{"formula": "SrZnGa2Sn intermetallic", "sg": "Imm2", "case": "(100)-oriented surface, 4.5 Å film", "xc": "GGA-PBEsol", "remark": "doubtful", "density of states within about 0.2 eV of the Fermi energy [states/eV per atom]": 0.560}
{"formula": "K2S2O5", "sg": "P2_1/m", "case": "neutral Vac_{K} (site 2 of 2), 36-atom cell, from the pure elements", "xc": "SevenNet-0 (machine-learned potential)", "E_form [eV]": 2.83}